DFT results

formula; space group; theory; formation energy [eV/atom]; measured
MnFe4CoRh2; P4/mmm; r2SCAN; -0.23; -
Ta4C2N; P-3m1; r²SCAN+rVV10; -0.85; -
Sc3InO; P63/mmc; r2SCAN; -1.60; -
Al28Ti3O45; P321; r2SCAN; -3.25; -
KY4CoNi2C9; Pmn21; r2SCAN; -0.29; -
Hf5ZnB8; Pmmm; r2SCAN; -0.95; -
TaNiB; Pnma; r2SCAN; -0.67; -
Mn3Fe3Co2Ni4; P4mm; r2SCAN; -0.18; -
Ta3Re2CoSi2B; P-62m; r2SCAN; -0.54; -
BiScHf2O8; P2; PBEsol; -2.77; -
ZnGa2SnP4; P-42m; r2SCAN; -0.39; -
WMoB; Fmmm; r2SCAN; -0.30; -
Ga2Ti2O7; P2/m; r2SCAN; -2.75; -
Bi2GeO5; Cmc21; r2SCAN; -1.53; -
HfTi2W; Fm-3m; r2SCAN; 0.14; -
Y2Pa3C7; I4/mmm; r2SCAN; -0.44; -
SrPtIn2; Cmcm; r2SCAN; -0.80; -
NbN (niobium(III) nitride); P-62m; r2SCAN; -1.34; NbN (hexagonal): formation enthalpy -55.9 kcal/mol (298 K)
PbYTaO6; P2/c; r2SCAN; -2.68; -
NaSc6Bi3; P4mm; r²SCAN+rVV10; -0.47; -
Sc2Hf4Al3; P63/mcm; PBEsol; -0.25; -
MgZr3N; Cmcm; r2SCAN; -0.80; -
Al2VO4; P4122; r2SCAN; -2.99; -
Sr3Sc2O6; I4/mmm; r2SCAN; -3.37; -
Mg4Zn4TeS7; F-43m; r2SCAN; -1.24; -
Nb3N2; P6322; r²SCAN+rVV10; -1.17; -
ZnCr5Se8; F-43m; r2SCAN; -0.82; -
ordered In0.8Ga0.2N; P21; r2SCAN; -0.20; -
Rb4Ge9; I4mm; r2SCAN; -0.14; -
MoTe3O12; P-1; r²SCAN+rVV10; -1.26; -
LaY2BiTa2O12; P2/c; r2SCAN; -3.09; -
Ti3In; Pm-3n; r2SCAN; -0.18; -